WC predicts that CrTiWN<sub>3</sub> (space group P-3m1, trigonal) has a D(E) averaged from about 0.4 eV below to about 0.4 eV above E<sub>F</sub> of 0.500 states/eV per atom, a spin polarization near the Fermi level of 10.95 % and a maximum spin magnetic moment on a single atom of 2.174 Bohr magnetons.